formula, space group, theory, result
YbRh6As4 (ytterbium rhodium arsenide), P-6m2, r2SCAN, incompressibility K 190 GPa
Zn-In-Sn compound Zn2In2Sn, P4/mbm, r2SCAN, nearest-neighbour Zn–Zn distance 2.52 angstrom; shortest Zn–Sn distance 2.89 angstrom; shortest Zn–In distance 2.94 angstrom
Cs4RbNp3O12, Immm, r2SCAN, V/N 18.5 Å³/atom
K3Tl5Br8 (potassium thallium bromide), R-3m, r2SCAN+rVV10, shortest K–Br distance 3.26 angstrom; shortest Tl–Br distance 3.29 angstrom